First-principles data

With rVV10, we obtain for a sheet of SnTiNb2S8 (C2) (2 layers) a cleaving energy of 0.39 J/m^2.